Computed values

Calculations on the point defect Be(Ga) in wurtzite GaN (P63mc) (charge 0, spin 1/2, about C3v symmetry, nucleus: Ga with 4 N at 1.95 Å, 2.98 Å from the atom with the most spin) with DD-PBE0 on HSE06 geometries (remark: the isotropic part lacks core polarization) yield a ⁶⁹Ga isotropic hyperfine coupling of -5.29 MHz and a Ga-69 dipolar hyperfine constant A_dip (A∥ = A_iso + 2A_dip) of 0.33 MHz.